Relaxed structures from a DFT study of an O vacancy near the interface of Al2O3 on Ge(001)

They can include metastable forms and reference structures, such as a clean host or a free molecule. Learned potentials proposed many of the starting structures, and made any amorphous part.

A reaction's end (Al52Ge96H5O89, charge +1), relaxed in r2SCAN:
242
Lattice="11.3521 0 0 0 11.3521 0 0.9681 0.4424 29.8057" pbc="T T T"
O 8.501 8.934 0.153
Ge 2.158 1.997 0.401
Ge 4.51 4.253 0.402
Ge 5.121 10.67 0.483
Ge 7.558 1.485 0.692
Ge 10.666 4.974 0.667
Ge 1.146 6.63 0.708
Ge 7.501 7.552 0.922
Ge 9.941 9.815 0.992
Ge 0.352 3.08 1.794
Ge 3.144 5.792 1.841
Ge 3.387 0.395 1.861
Ge 6.042 3.001 1.897
Ge 5.866 8.897 2.042
Ge 8.921 5.92 2.07
Ge 0.321 8.514 2.065
Ge 8.809 0.165 2.254
Ge 1.801 10.206 3.207
Ge 7.385 4.495 3.338
Ge 4.475 7.311 3.302
Ge 10.347 1.673 3.368
Ge 1.795 4.378 3.369
Ge 4.664 1.684 3.473
Ge 10.238 7.298 3.61
Ge 7.367 10.095 3.588
Ge 0.391 0.216 4.741
Ge 5.952 5.924 4.739
Ge 3.09 8.734 4.735
Ge 8.824 3.057 4.751
Ge 0.351 5.796 4.833
Ge 5.981 0.22 4.916
Ge 3.175 3.039 4.853
Ge 8.811 8.717 4.97
Ge 10.225 4.435 6.228
Ge 4.568 4.512 6.217
Ge 1.71 7.312 6.216
Ge 4.516 10.115 6.221
Ge 10.282 10.203 6.232
Ge 1.754 1.607 6.25
Ge 7.437 1.661 6.255
Ge 7.351 7.273 6.274
Ge 0.275 3.013 7.636
Ge 5.963 3.07 7.628
Ge 8.797 5.849 7.644
Ge 3.128 5.897 7.632
Ge 0.274 8.716 7.629
Ge 3.132 0.17 7.663
Ge 8.84 0.229 7.662
Ge 5.93 8.718 7.656
Ge 1.685 4.466 9.04
Ge 4.559 1.619 9.053
Ge 10.235 1.633 9.109
Ge 7.373 4.459 9.072
Ge 4.512 7.312 9.078
Ge 10.193 7.3 9.058
Ge 1.684 10.127 9.058
Ge 7.376 10.15 9.051
Ge 3.054 2.981 10.438
Ge 5.965 0.207 10.486
Ge 11.657 0.198 10.491
Ge 8.757 3.027 10.487
Ge 5.952 5.901 10.457
Ge 11.605 5.872 10.469
Ge 3.059 8.706 10.477
Ge 8.751 8.699 10.47
Ge 4.486 4.442 11.765
Ge 10.194 10.137 11.839
Ge 10.18 4.444 11.879
Ge 1.63 7.322 11.933
Ge 7.307 7.328 11.935
Ge 4.461 10.161 11.851
Ge 1.692 1.589 11.988
Ge 7.385 1.61 11.959
Ge 5.822 3.052 13.234
Ge 3.075 5.799 13.206
Ge 11.485 2.933 13.327
Ge 8.757 5.862 13.264
Ge 5.798 8.758 13.284
Ge 11.541 8.779 13.347
Ge 8.849 11.488 13.335
Ge 3.106 11.485 13.417
Ge 1.625 4.39 14.596
Ge 7.359 4.354 14.612
Ge 4.389 7.243 14.677
Ge 10.085 7.348 14.708
Ge 7.228 10.217 14.656
Ge 4.609 1.569 14.8
Ge 1.594 10.137 14.914
Ge 10.237 1.482 14.95
Ge 2.761 2.677 15.944
Ge 11.65 5.941 15.885
Ge 6.123 6.028 15.867
Ge 8.328 2.595 15.976
Ge 8.396 8.608 16.006
Ge 6.535 0.764 16.062
Ge 2.729 8.364 16.148
Ge 11.788 11.567 16.648
O 7.218 7.276 16.676
O 1.409 7.122 16.893
H 10.978 5.239 17.069
O 1.681 1.631 17.158
O 8.899 3.442 17.433
O 8.907 9.459 17.433
H 6.198 0.3 17.489
O 3.151 3.57 17.547
O 3.505 9.111 17.516
O 5.523 5.793 17.609
O 5.91 2.997 17.847
Al 4.75 4.226 18.085
O 6.357 9.177 18.346
O 11.537 10.997 18.268
Al 6.404 7.295 18.408
Al 1.788 2.809 18.553
Al 0.952 6.931 18.649
O 11.441 3.2 18.849
Al 4.651 9.179 18.764
Al 9.688 2.924 18.851
Al 8.143 9.305 19.005
O 1.61 5.308 19.055
Al 6.735 2.317 19.181
O 8.479 1.711 19.371
O 10.705 6.289 19.355
O 7.878 7.446 19.385
O 1.165 8.439 19.385
O 4.916 7.597 19.563
Al 11.469 9.847 19.627
O 4.337 4.619 19.738
O 9.843 9.009 19.832
Al 11.315 4.702 19.977
Al 9.502 7.318 20.115
O 4.397 10.267 20.129
O 5.88 1.247 20.186
O 2.421 2.896 20.245
O 6.928 3.677 20.349
O 9.688 3.94 20.372
Al 2.656 4.775 20.374
O 7.637 10.512 20.357
Al 8.723 0.573 20.716
Al 5.934 11.023 20.737
O 10.353 11.428 20.75
O 1.378 10.562 20.937
Al 5.456 4.321 21.051
Al 4.486 7.273 21.222
O 3.019 6.304 21.274
Al 3.059 10.292 21.31
Al 8.344 3.475 21.391
O 0.975 4.892 21.454
O 5.703 5.986 21.643
O 8.921 6.869 21.745
H 7.058 8.868 21.705
Al 2.694 2.245 21.929
Al 11.633 11.599 21.872
Al 1.44 6.506 22.037
O 8.552 1.793 22.118
O 4.495 3.306 22.082
O 11.455 7.56 22.144
O 3.403 0.513 22.215
O 6.513 8.262 22.232
O 3.538 8.722 22.152
Al 7.279 6.487 22.307
O 0.93 1.79 22.365
O 5.902 10.756 22.503
O 7.798 4.636 22.564
Al 10.051 7.216 23.065
O 11.192 10.814 23.392
Al 4.7 11.683 23.435
O 2.576 3.143 23.522
Al 5.8 9.191 23.688
Al 4.307 3.417 23.846
O 2.033 6.732 23.755
Al 8.785 1.848 23.941
Al 3.044 8.237 23.867
Al 0.89 2.603 24.05
O 9.315 8.522 23.987
O 7.335 6.505 24.089
Al 7.23 4.607 24.218
O 10.253 2.862 24.256
O 10.469 5.925 24.297
O 4.705 7.686 24.257
Al 9.831 10.157 24.342
O 4.862 1.801 24.363
O 7.391 2.765 24.537
O 5.4 4.753 24.456
O 2.307 9.682 24.597
O 4.692 10.314 24.562
Al 0.843 5.941 24.788
Al 0.989 10.804 24.803
O 8.906 11.608 24.802
O 6.994 9.163 25.009
O 1.28 1.16 25.1
O 0.867 4.221 25.111
Al 10.025 4.35 25.34
Al 7.914 7.644 25.347
Al 5.234 6.369 25.393
O 11.061 9.815 25.641
O 8.255 4.672 25.71
Al 5.125 1.491 26.127
Al 3.623 10.023 26.06
O 0.86 6.949 26.227
O 6.599 0.491 26.304
O 3.713 0.484 26.41
Al 7.327 3.239 26.355
Al 10.957 8.166 26.417
O 2.891 3.005 26.496
O 6.573 6.953 26.477
O 9.246 7.751 26.522
Al 6.507 10.078 26.474
O 4.031 5.795 26.563
Al 8.437 0.456 26.714
O 3.124 8.357 26.682
Al 2.165 1.38 26.816
O 5.595 3.093 26.788
Al 1.076 3.832 26.932
O 8.534 2.221 27.005
O 10.578 4.058 26.986
Al 2.482 6.718 27.226
O 5.023 9.679 27.189
O 1.62 10.924 27.203
O 8.084 10.076 27.324
O 10.08 0.481 27.424
Al 3.837 4.172 27.411
O 12.043 2.212 27.531
O 2.071 5.02 27.745
Al 11.295 10.663 27.72
Al 10.232 2.361 27.782
O 10.862 8.962 27.968
Al 9.058 8.802 28.13
Al 6.522 6.834 28.282
Al 4.002 8.653 28.398
O 2.774 1.351 28.83
O 6.402 5.164 28.785
O 2.555 7.452 28.833
O 8.053 7.571 28.955
O 5.265 7.68 29.04
H 5.614 10.575 28.969
Al 2.229 11.046 28.962
H 11.083 5.208 29.069
O 4.151 3.726 29.224
O 9.735 2.613 29.445
O 3.333 9.891 29.435
O 11.845 10.997 29.426
O 7.419 0.81 29.627

A reaction's end (Al52Ge96H5O89, charge +1), relaxed in r2SCAN:
242
Lattice="11.3521 0 0 0 11.3521 0 0.9681 0.4424 29.8057" pbc="T T T"
O 8.511 8.738 0.06
Ge 5.002 10.57 0.44
Ge 2.033 1.949 0.52
Ge 4.378 4.235 0.493
Ge 7.447 1.43 0.67
Ge 10.577 4.881 0.749
Ge 1.058 6.542 0.832
Ge 7.447 7.441 0.829
Ge 9.852 9.709 0.882
Ge 3.333 0.319 1.897
Ge 5.96 2.939 1.921
Ge 0.282 3.034 1.926
Ge 3.064 5.746 1.97
Ge 5.825 8.8 1.985
Ge 8.834 5.859 2.113
Ge 0.223 8.48 2.08
Ge 8.752 0.08 2.179
Ge 1.74 10.128 3.229
Ge 4.459 7.26 3.343
Ge 10.268 1.557 3.393
Ge 7.325 4.413 3.376
Ge 4.619 1.601 3.503
Ge 1.749 4.307 3.472
Ge 7.326 10.012 3.543
Ge 10.174 7.239 3.632
Ge 0.351 0.143 4.785
Ge 8.79 2.982 4.789
Ge 5.926 5.861 4.79
Ge 3.075 8.691 4.77
Ge 5.97 0.138 4.913
Ge 3.153 2.952 4.914
Ge 0.306 5.753 4.876
Ge 8.761 8.661 4.98
Ge 1.692 7.25 6.245
Ge 1.725 1.528 6.294
Ge 7.408 1.571 6.279
Ge 4.552 4.434 6.264
Ge 10.209 4.367 6.261
Ge 7.337 7.21 6.311
Ge 4.511 10.061 6.251
Ge 10.246 10.115 6.262
Ge 8.835 0.166 7.698
Ge 0.276 2.962 7.678
Ge 5.972 3 7.675
Ge 3.126 5.843 7.671
Ge 8.801 5.793 7.679
Ge 0.272 8.655 7.675
Ge 5.93 8.664 7.688
Ge 3.135 11.464 7.7
Ge 4.559 1.555 9.103
Ge 10.236 1.571 9.13
Ge 1.701 4.405 9.089
Ge 7.406 4.384 9.102
Ge 4.531 7.248 9.103
Ge 10.205 7.227 9.111
Ge 1.7 10.06 9.088
Ge 7.384 10.081 9.095
Ge 6.008 0.171 10.541
Ge 3.093 2.947 10.509
Ge 8.805 2.975 10.537
Ge 5.989 5.833 10.465
Ge 11.648 5.821 10.538
Ge 3.097 8.65 10.502
Ge 8.784 8.651 10.53
Ge 11.673 11.497 10.5
Ge 4.564 4.402 11.818
Ge 4.516 10.082 11.87
Ge 10.232 10.115 11.884
Ge 1.689 1.529 11.999
Ge 7.439 1.572 12.013
Ge 10.251 4.357 11.951
Ge 7.353 7.217 11.957
Ge 1.696 7.279 11.973
Ge 3.177 5.787 13.248
Ge 5.94 3.054 13.307
Ge 8.833 5.788 13.334
Ge 5.878 8.674 13.303
Ge 11.626 8.774 13.359
Ge 3.15 11.444 13.382
Ge 8.952 11.517 13.406
Ge 11.557 2.875 13.451
Ge 1.805 4.325 14.631
Ge 7.357 10.103 14.602
Ge 4.659 1.501 14.719
Ge 4.478 7.213 14.749
Ge 10.194 7.317 14.7
Ge 7.454 4.333 14.785
Ge 1.66 10.166 14.91
Ge 10.138 1.619 15.13
Ge 11.786 5.902 15.832
Ge 6.453 0.506 15.982
Ge 6.262 6.07 15.991
Ge 8.565 8.608 16.038
Ge 3.115 2.8 16.081
Ge 2.814 8.391 16.155
Ge 7.967 2.461 16.34
Ge 0.589 0.442 16.549
O 7.422 7.301 16.69
O 1.527 7.084 16.823
H 11.083 5.213 17.014
O 1.79 1.905 17.076
O 6.342 3.055 17.409
O 9.104 9.529 17.399
H 5.968 11.516 17.381
O 3.645 9.15 17.466
O 3.587 3.553 17.636
O 5.821 5.822 17.73
O 8.727 2.338 18.023
O 11.74 10.995 18.069
O 6.531 9.204 18.301
Al 5.273 4.201 18.386
Al 1.886 3.152 18.548
Al 6.634 7.351 18.534
Al 1.038 6.778 18.575
Al 4.817 9.187 18.713
O 1.718 5.107 18.823
O 11.453 3.101 18.934
Al 7.058 2.358 18.974
Al 8.367 9.373 19.009
O 1.322 8.334 19.212
O 10.793 6.233 19.314
O 5.856 1.198 19.404
O 8.176 7.568 19.386
Al 11.735 9.785 19.367
Al 9.922 2.282 19.462
O 5.078 7.656 19.557
O 6.649 3.906 19.747
O 4.392 4.74 19.825
O 10.097 9.178 19.836
Al 11.253 4.609 20.007
O 4.5 10.339 20.015
O 2.51 3.007 20.22
O 7.787 10.615 20.202
O 8.211 1.887 20.292
Al 2.734 4.914 20.333
Al 9.82 7.44 20.306
Al 6.077 11.191 20.378
O 10.387 0.754 20.501
O 9.808 3.772 20.643
O 1.391 10.697 20.685
Al 5.641 4.388 21.123
O 2.987 6.547 21.093
Al 3.102 10.44 21.112
Al 8.75 0.39 21.239
Al 4.544 7.46 21.247
O 1.081 4.975 21.298
Al 8.436 3.149 21.548
Al 11.709 0.472 21.64
O 5.665 6.085 21.681
O 11.186 7.392 21.706
O 8.792 6.994 21.799
Al 2.767 2.405 21.871
Al 1.418 6.634 21.91
O 3.438 0.632 22.038
O 3.451 8.933 22.023
O 4.607 3.261 22.073
O 6.218 8.448 22.095
Al 7.094 6.921 22.25
O 6.225 11.284 22.223
O 1.006 1.933 22.323
O 7.315 4.238 22.322
O 8.808 1.664 22.534
H 8.918 10.429 22.534
Al 10.051 7.117 23.033
Al 4.801 0.516 23.174
O 11.347 10.938 23.155
Al 6.337 9.705 23.266
O 2.609 3.277 23.498
O 1.722 6.816 23.587
Al 4.33 3.438 23.823
Al 3.566 8.893 23.806
O 7.393 6.447 23.937
Al 0.927 2.721 24.041
O 4.815 10.272 23.986
Al 9.891 10.283 24.017
Al 7.124 4.585 24.078
O 9.976 8.483 24.14
O 10.402 5.807 24.206
Al 8.844 1.847 24.255
O 4.802 1.795 24.355
O 10.289 2.897 24.395
O 4.41 7.536 24.385
O 7.348 2.766 24.531
O 5.325 4.756 24.531
Al 1.037 10.97 24.612
Al 12.149 5.956 24.706
O 2.439 9.932 24.712
O 7.052 9.117 24.827
O 8.953 11.539 24.903
O 1.334 1.277 25.076
O 0.879 4.264 25.163
Al 9.943 4.407 25.358
Al 7.623 7.449 25.37
Al 4.891 6.301 25.46
O 8.161 4.713 25.639
O 11.131 10.113 25.555
Al 10.697 8.257 25.93
Al 5.153 1.457 26.101
O 12.008 6.997 26.128
O 6.55 11.703 26.173
Al 7.296 3.242 26.294
Al 6.389 9.956 26.337
O 9.03 7.65 26.386
Al 3.222 10.127 26.387
O 3.698 0.558 26.48
O 6.329 6.875 26.472
O 2.753 3.101 26.686
O 3.753 5.867 26.736
Al 8.373 11.663 26.688
Al 2.116 1.448 26.82
O 8.518 2.132 26.817
O 5.671 2.962 26.828
Al 0.892 3.842 26.949
O 10.436 4.058 27.016
O 2.745 8.488 26.977
O 4.851 9.585 27.003
O 1.653 10.96 27.223
Al 2.117 6.832 27.29
O 7.913 9.944 27.307
O 11.909 2.173 27.495
Al 11.232 10.579 27.461
O 9.95 11.742 27.543
O 10.706 8.904 27.635
Al 10.111 2.28 27.739
Al 3.424 4.36 27.653
O 1.735 5.096 27.866
Al 8.978 8.654 27.958
Al 6.381 6.809 28.291
Al 3.864 8.597 28.46
O 6.21 5.173 28.871
O 7.993 7.441 28.891
H 5.525 10.517 28.897
O 2.585 1.351 28.966
O 2.536 7.311 28.99
Al 2.101 11.028 29.004
O 5.242 7.782 29.082
H 10.964 5.055 29.18
O 11.732 10.801 29.304
O 9.543 2.607 29.384
O 3.926 3.771 29.377
O 3.264 9.911 29.46
O 7.293 0.742 29.658

A reaction's end (Al52Ge96H5O89, charge +1), relaxed in r2SCAN:
242
Lattice="11.3521 0 0 0 11.3521 0 0.9681 0.4424 29.8057" pbc="T T T"
O 8.517 8.775 0.062
Ge 5.026 10.567 0.444
Ge 2.167 2.039 0.525
Ge 4.399 4.226 0.525
Ge 7.452 1.398 0.696
Ge 10.516 4.792 0.837
Ge 7.444 7.484 0.884
Ge 9.871 9.722 0.945
Ge 0.97 6.451 0.967
Ge 3.278 0.261 1.861
Ge 0.27 2.917 1.897
Ge 5.927 2.888 1.943
Ge 3.04 5.68 2.016
Ge 5.792 8.8 2.027
Ge 8.772 5.824 2.136
Ge 8.732 0.063 2.237
Ge 0.194 8.447 2.158
Ge 1.741 10.084 3.286
Ge 10.255 1.535 3.436
Ge 7.275 4.372 3.398
Ge 4.425 7.228 3.368
Ge 4.567 1.537 3.494
Ge 1.688 4.236 3.478
Ge 7.293 9.997 3.586
Ge 10.111 7.206 3.668
Ge 0.323 0.098 4.804
Ge 8.745 2.945 4.798
Ge 5.882 5.822 4.804
Ge 3.03 8.623 4.806
Ge 5.923 0.119 4.936
Ge 3.113 2.905 4.911
Ge 0.264 5.714 4.884
Ge 8.716 8.639 5.017
Ge 1.689 1.497 6.31
Ge 7.369 1.556 6.296
Ge 10.161 4.333 6.266
Ge 4.501 4.398 6.265
Ge 1.656 7.201 6.269
Ge 7.285 7.183 6.329
Ge 4.47 10.021 6.258
Ge 10.216 10.093 6.285
Ge 8.79 0.143 7.7
Ge 11.59 2.939 7.685
Ge 5.918 2.977 7.668
Ge 3.078 5.792 7.678
Ge 8.761 5.766 7.68
Ge 5.886 8.646 7.706
Ge 11.586 8.617 7.669
Ge 3.103 11.432 7.705
Ge 4.53 1.533 9.097
Ge 10.191 1.553 9.132
Ge 1.663 4.38 9.103
Ge 7.341 4.374 9.091
Ge 4.474 7.225 9.1
Ge 10.169 7.203 9.101
Ge 1.656 10.035 9.079
Ge 7.349 10.071 9.107
Ge 5.969 0.164 10.541
Ge 3.059 2.911 10.483
Ge 8.747 2.974 10.514
Ge 5.943 5.834 10.463
Ge 11.601 5.804 10.528
Ge 3.047 8.635 10.501
Ge 8.743 8.616 10.503
Ge 11.639 11.479 10.49
Ge 4.523 4.378 11.79
Ge 10.201 10.069 11.846
Ge 10.163 4.382 11.924
Ge 4.473 10.082 11.858
Ge 1.67 1.519 11.977
Ge 7.392 1.592 12.013
Ge 7.311 7.23 11.953
Ge 1.637 7.269 11.972
Ge 3.12 5.751 13.203
Ge 11.497 2.878 13.34
Ge 5.908 3.1 13.326
Ge 8.76 5.802 13.338
Ge 5.832 8.681 13.283
Ge 8.89 11.455 13.33
Ge 11.566 8.758 13.378
Ge 3.126 11.448 13.37
Ge 1.663 4.343 14.558
Ge 7.271 10.158 14.603
Ge 4.627 1.533 14.712
Ge 4.451 7.17 14.679
Ge 10.101 7.331 14.736
Ge 7.439 4.362 14.843
Ge 1.678 10.127 14.89
Ge 10.249 1.46 14.968
Ge 11.678 5.89 15.847
Ge 2.928 2.771 15.935
Ge 6.47 0.638 15.974
Ge 6.232 6.151 16.016
Ge 8.291 2.394 16.076
Ge 2.796 8.314 16.081
Ge 8.486 8.697 16.066
Ge 0.616 0.336 16.543
O 1.451 7.073 16.825
O 7.218 7.517 16.801
H 11.025 5.176 17.041
O 1.755 1.829 17.074
H 6.054 0.262 17.386
O 3.71 9.022 17.377
O 8.992 9.623 17.447
O 3.312 3.703 17.46
O 6.059 3.224 17.595
O 5.673 5.935 17.732
O 8.726 2.629 17.812
Al 4.885 4.347 18.094
O 11.741 10.957 18.1
Al 1.856 3.135 18.496
Al 1.044 6.84 18.574
Al 6.587 7.438 18.616
O 6.443 9.445 18.717
O 11.466 3.195 18.832
Al 4.65 9.15 18.773
Al 6.972 2.458 18.875
O 1.685 5.177 18.889
Al 8.471 9.387 19.102
O 6.037 1.077 19.331
Al 9.908 2.481 19.252
O 10.805 6.321 19.336
O 1.438 8.351 19.266
O 8.168 7.6 19.421
Al 11.799 9.774 19.401
O 5.021 7.627 19.599
O 4.354 4.677 19.721
O 10.173 9.143 19.852
O 8.356 1.95 19.966
Al 11.285 4.688 19.963
O 4.352 10.375 19.967
Al 6.159 10.934 20.104
O 2.481 3.005 20.2
O 6.863 3.756 20.197
Al 2.691 4.905 20.349
Al 9.83 7.447 20.372
O 7.983 10.574 20.372
O 10.469 0.829 20.507
O 9.787 3.89 20.489
O 1.378 10.67 20.749
Al 8.784 0.64 20.974
Al 5.474 4.347 21.022
O 3.042 6.472 21.178
Al 3.084 10.424 21.158
Al 8.274 3.375 21.271
O 1.061 4.983 21.331
Al 4.599 7.407 21.333
Al 11.723 0.478 21.659
O 5.656 5.943 21.715
O 11.212 7.418 21.785
Al 2.759 2.393 21.867
Al 1.444 6.631 21.948
O 8.802 7.109 21.888
O 6.15 11.169 22.008
O 3.401 0.634 22.063
O 4.581 3.237 22.06
O 6.208 8.239 22.064
O 3.469 8.916 22.06
O 8.563 1.752 22.346
O 1.027 1.929 22.349
Al 7.15 6.665 22.346
O 7.747 4.573 22.475
Al 6.264 9.666 23
Al 4.855 0.507 23.069
Al 10.064 7.191 23.105
O 11.37 10.95 23.21
O 2.629 3.289 23.507
O 1.757 6.822 23.622
Al 4.348 3.424 23.832
Al 3.642 8.901 23.845
O 4.874 10.272 23.901
Al 8.853 1.893 24.049
Al 0.975 2.698 24.043
Al 7.161 4.568 24.097
O 7.387 6.468 24.125
O 9.914 8.585 24.221
O 4.894 1.776 24.288
O 10.325 2.864 24.284
O 10.41 5.892 24.304
Al 10.117 10.343 24.304
O 4.479 7.514 24.351
O 5.367 4.735 24.528
H 8.042 8.892 24.508
O 7.221 9.413 24.506
O 7.447 2.833 24.568
Al 0.843 5.986 24.749
Al 1.193 10.996 24.654
O 2.533 9.91 24.786
O 9.033 11.621 24.796
O 1.396 1.297 25.111
O 0.818 4.266 25.152
Al 10.132 4.328 25.312
Al 4.967 6.329 25.471
O 11.292 10.114 25.625
O 8.243 4.758 25.749
Al 7.932 6.533 25.804
Al 10.764 8.233 26.049
O 6.665 0.408 26.111
Al 5.218 1.444 26.055
O 12.09 7.037 26.16
Al 6.528 10 26.156
Al 7.343 3.213 26.353
O 3.781 0.565 26.494
O 9.151 7.523 26.505
Al 3.359 10.111 26.465
O 2.773 3.133 26.628
O 6.383 6.723 26.601
O 3.769 5.91 26.702
O 5.009 9.531 26.677
Al 8.447 11.72 26.669
O 5.699 2.967 26.777
Al 2.221 1.463 26.936
O 8.562 2.156 26.901
Al 0.945 3.82 26.974
O 10.48 4.017 27.002
O 2.82 8.521 27.133
O 8.058 9.939 27.103
Al 2.163 6.841 27.341
O 1.746 10.982 27.304
O 10.035 11.756 27.481
O 11.973 2.174 27.552
Al 3.461 4.392 27.604
Al 11.334 10.613 27.562
O 10.736 8.954 27.677
Al 10.172 2.276 27.802
O 1.766 5.109 27.828
Al 9.004 8.711 28.028
Al 6.333 6.862 28.417
Al 3.652 8.519 28.748
O 2.701 1.424 28.921
O 7.922 7.576 28.912
H 5.598 10.429 28.906
O 6.366 5.24 29.013
O 2.362 7.296 29.086
O 5.118 7.772 29.143
Al 2.145 11.132 29.113
O 4.027 3.88 29.238
H 11.004 5.093 29.21
O 9.594 2.564 29.433
O 11.764 10.867 29.366
O 7.356 0.69 29.614
O 3.249 9.96 29.588
